1. amorphous InGaZnO₄, Ga atom (bonded to 4 O; 3.18 Å from the defect) at interstitial H (charge -1; as H on metal; nearest metals Ga at 1.7 Å, Zn at 1.8 Å, Ga at 2.9 Å, Zn at 2.9 Å and Ga at 3.2 Å): HSE06 on r2SCAN geometries (remark: such values missed their lab check; a learned potential made the glass; usually not the lowest form at this charge) ⁷¹Ga quadrupole coupling constant (C_Q) -10.4 MHz
2. rearranged form of amorphous SiO2 with F, one impact of a neutral 50 eV Ar atom, incident along the normal, aimed at a point 0.1 Å from the middle of the widest gap between the top atoms, on a line that passes 1.84 Å from F 0.5 Å below the top and 1.56 Å from O 1.2 Å below the top, slab at 0 K, at the moment of the greatest force on the projectile: r2SCAN+rVV10 on r2SCAN geometries (remark: not checked against measurements; one trajectory, not a mean; a learned potential made the glass) potential energy referenced to the undisturbed surface and a distant projectile 20.49 eV